Simulation summary

With MS-B86bl, we obtain for TiMoN (P4/nmm) an electronic density of states near the Fermi level (within about 0.2 eV) of 0.570 states/eV per atom.
With MS2, we obtain for C11b Cr2Al (I4/mmm) an electronic density of states near the Fermi level (within about 0.2 eV) of 0.700 states/eV per atom and an avg. Fermi velocity vF of 3.340 10⁵ m/s.
Calculations on InP3Sb4 (Cm) (lattice parameters set to InB3Sb4 values) with HISS yield an electronic density of states near the Fermi level (within about 0.2 eV) of 0.348 states/eV per atom.
With TM, we obtain for NaCl-type lanthanum monoxide ((001) plane strained biaxially by -3%) an electronic density of states near the Fermi level (within about 0.2 eV) of 0.468 states/eV per atom, an avg. Fermi velocity vF of 7.454 10⁵ m/s, a strain energy of 33.21 meV atom⁻¹ and a mean biaxial stress (tension positive) of -11.12 GPa.
With r²SCAN, we obtain for CoIrGe2 (Pmc21) (remark: doubtful: the average over energy may be far from the value at the Fermi level itself, and can even change the other way) an electronic density of states near the Fermi level (within about 0.2 eV) of 0.388 states/eV per atom.
Calculations on Al4AuCu (I422) (lattice parameters set to Mg4AuCu values) with HSE06 (remark: doubtful) yield an electronic density of states near the Fermi level (within about 0.2 eV) of 0.281 states/eV per atom.
With MS0, we obtain for HfCuZn (P-6m2) an electronic density of states near the Fermi level (within about 0.2 eV) of 0.613 states/eV per atom and an avg. Fermi velocity vF of 4.958 10⁵ m/s.
With r²SCAN, we obtain for Co7Al (Fm-3m) (+0.75% [001] uniaxial strain) an electronic density of states near the Fermi level (within about 0.2 eV) of 0.667 states/eV per atom, a spin polarisation of the electronic states near the Fermi level of -63.38 %, a largest local spin magnetic moment μ_spin of 1.916 Bohr magnetons, a strain energy of 0.084 meV atom⁻¹ and a σ (uniaxial, tension positive) of 0.424 GPa.
With mBEEF, we obtain for Sr2RuAuSi2 (P-4m2) an electronic density of states near the Fermi level (within about 0.2 eV) of 0.339 states/eV per atom.
With r²SCAN, we obtain for NbW (Fd-3m) (-3% uniaxial strain along [001]) an electronic density of states near the Fermi level (within about 0.2 eV) of 0.622 states/eV per atom, an avg. Fermi velocity vF of 7.522 10⁵ m/s, a strain energy of 14.98 meV atom⁻¹ and a σ (uniaxial, tension positive) of -9.667 GPa.
With rVV10, we obtain for Ti3Se4Te2 (P3m1) an electronic density of states near the Fermi level (within about 0.2 eV) of 0.425 states/eV per atom, a GH of 20.49 GPa, a polycrystalline Young's modulus (Hill) of 51.50 GPa, a C11 of 92.25 GPa, a C12 of 24.73 GPa and a C13 of 15.79 GPa.
Calculations on LaPd2B2C (I4/mmm) with HISS yield an electronic density of states near the Fermi level (within about 0.2 eV) of 0.270 states/eV per atom.
Calculations on B19 TiPt (Pmma) (-2% biaxial strain in the (001) plane) with SCAN+rVV10 yield an electronic density of states near the Fermi level (within about 0.2 eV) of 0.756 states/eV per atom, an avg. Fermi velocity vF of 4.052 10⁵ m/s, a strain energy of 17.58 meV atom⁻¹ and a mean biaxial stress (tension positive) of -10.15 GPa.
Calculations on Ti2VC (P63/mmc) with WC yield an electronic density of states near the Fermi level (within about 0.2 eV) of 1.097 states/eV per atom.
With PBEsol, we obtain for NbTa2C2 (R-3m) (lattice parameters set to NbV2C2 values) an electronic density of states near the Fermi level (within about 0.2 eV) of 0.290 states/eV per atom, an unscreened plasma energy averaged over polarisation directions of 5.454 eV, a basal-plane Drude plasma energy ħω_p of 4.757 eV, a bare c-axis plasma frequency ωp,c of 6.633 eV, a directionally averaged resistivity–mean free path product of 11.74 10⁻¹⁶ Ω m² and a basal-plane ρλ of 14.12 10⁻¹⁶ Ω m².
Calculations on HfTiSe4 (P2/m) (at a pressure of 4 GPa) with r2SCAN+D3(BJ)+SOC yield an electronic density of states near the Fermi level (within about 0.2 eV) of 0.173 states/eV per atom.